Simulation summary

the product complex of the gas-phase ligand exchange ReCl5 + Al(CH3)3 → Re(CH3)Cl4 + Al(CH3)2Cl, triplet by ωB97X-D3(BJ) => d(Re–Cl) for the bond broken by the reaction 2.55 Å, Re–Cl Mayer BO (bond cleaved in the reaction) 0.52, d(Al–C) for the bond broken by the reaction 3.62 Å, Al–C Mayer BO (bond cleaved in the reaction) 0.00, Re-C bond distance (bond that forms during the reaction) 2.09 Å, Mayer bond order of the new Re–C bond made by the reaction 1.11